Simulation summary

AlB2-type yttrium diboride in P6/mmm, no. 191 / r2SCAN+D3(BJ)-ATM / ρλ along the c-axis: 15.02 10⁻¹⁶ Ω m²
GaBr2I in P63/mmc, no. 194, -1% biaxial strain parallel to (11-20) / DFT-PBEsol / average volume per atom: 39.0 Å³/atom
Ag4S3O3 in P1, no. 1, +1% biaxial strain parallel to (100) / r2SCANh (remark: doubtful) / theoretical lowest direct band-gap energy E_dir: 0.832 eV
NaPCO in R-3, no. 148 / DFT-PBEsol / hole eff. mass (directional harmonic avg.): 1.955 m₀ / Voigt–Reuss–Hill shear modulus: 10.78 GPa / VRH Young's modulus: 29.40 GPa / second-order elastic constant C11: 53.17 GPa / second-order elastic constant C12: 35.92 GPa
Ga3Al2BAs6 in P3m1, no. 156 / M11-L / theoretical energy band gap: 0.40 eV
Mg3Sc4Ta in P4/mmm / PET-OMat-S (machine-learned potential) (remark: without LO-TO splitting) / highest-frequency Γ mode without LO–TO splitting: 247 cm^-1
Ge3C in R-3m, no. 166, +2.4% biaxial strain parallel to (0001) / MACE-MPA-0 (machine-learned potential) / E(ε) − E(0): 7.237 meV per atom / mean in-plane stress (negative in compression): 2.823 GPa
La2PtGe in Amm2, no. 38 / PET-OMat-S (machine-learned potential) / average volume per atom: 26.6 Å³/atom
Fr4ClBr3 in Pm-3m, no. 221 / DD-r2SCANH / theoretical energy band gap: 6.95 eV
magnesium hexafluoroantimonate in P-1, no. 2 / r2SCAN+D3(BJ) / average volume per atom: 13.0 Å³/atom
In3AlP3As in Cm, no. 8, at the lattice parameters of In3AlP3Sb / PET-OMat-S+D3(BJ) (machine-learned potential) (remark: without LO-TO splitting) / highest-frequency Γ mode without LO–TO splitting: 387 cm^-1
Y3Sc2AlN6 in P4/mmm, no. 123 / DFT (LDA) (remark: doubtful: it includes the strain energy of another functional's geometry) / E_form: -1.94 eV atom⁻¹
Sc3As2S in P-3m1, no. 164, +3.6% biaxial strain parallel to (0001) / DFT (r2SCAN) / average volume per atom: 20.5 Å³/atom
Sn2Si5Ge in Pm, no. 6 / DFT (r2SCAN) / theoretical energy band gap: 0.28 eV
ilmenite-type zinc metatitanate, +1.2% biaxial strain parallel to (0001) / DFT (r2SCAN) / strain along the (0001) plane normal: -0.981 %
Mo3Nb3Pt2 in R32, no. 155 / BLYP (remark: doubtful: the average over energy may be far from the value at the Fermi level itself, and can even change the other way) / D(E) averaged from about 0.2 eV below to about 0.2 eV above EF: 1.258 states/eV per atom
Ca2CN2I2 in C2/m, no. 12 / vdW-DF-C09 / bulk modulus B0: 25 GPa
Ga4NAs2Sb in I-42m, at 0.5 GPa / DFT-PBEsol / average volume per atom: 20.1 Å³/atom
YAl in Cmcm / HSE03 (remark: doubtful: it relaxed to a cell whose proportions differ from the given one's by over 8%) / average volume per atom: 25.1 Å³/atom
BaMgO2 in P3121, no. 152 / DFT-PBEsol / frequency of the lowest Γ-point optical mode (negative values denote imaginary frequencies): 76.69 cm^-1 / mean electronic dielectric constant ε∞: 3.715 / orientationally averaged refractive index in the long-wavelength limit: 1.927 / ne − no: 0.023
Rb2HgBr3Cl in Cm, no. 8 / DFT (r2SCAN) / average volume per atom: 35.6 Å³/atom
MoPt in Pmma, -0.8% biaxial strain in the (010) plane / hybrid DFT (HSE06) / theoretical energy band gap: 0.00 eV
CrRu2Zn in Fm-3m, no. 225, under an applied pressure of 10 GPa / hybrid DFT (HSE06) / D(E) averaged from about 0.2 eV below to about 0.2 eV above EF: 0.279 states/eV per atom / average band velocity magnitude at EF: 3.185 10⁵ m/s
NbWTi2Si4 in Pmm2 / HISS / theoretical energy band gap: 0.00 eV
Ru3Sn2Si in Cmmm, no. 65 / hybrid DFT (HSE06) (remark: without LO-TO splitting) / highest-frequency Γ mode without LO–TO splitting: 322 cm^-1
CuAg3Si2Se6 in P1, no. 1 / DFT-PBEsol / electron band mass: 0.09 m₀
HgSbO2I in P21/m / DFT (LDA) / average volume per atom: 21.2 Å³/atom
Sr2Au2ZnSi5 in Amm2, no. 38, uniaxial strain ∥ [100]: -1% / hybrid DFT (HSE06) / D(E) averaged from about 0.2 eV below to about 0.2 eV above EF: 0.324 states/eV per atom
WMoRh2 in Cmmm / MS2 / D(E) averaged from about 0.2 eV below to about 0.2 eV above EF: 0.534 states/eV per atom
Zr3PdAl3Si2 in P-62m / DFT (r2SCAN) / average volume per atom: 17.0 Å³/atom
Al2B3P4As in R3m, no. 160 / PET-MAD-S 1.6 (machine-learned potential) / E_form: -0.28 eV atom⁻¹
HfCu2 in P6/mmm, no. 191, +0.75% biaxial strain parallel to (0001) / hybrid DFT (HSE06) / theoretical energy band gap: 0.00 eV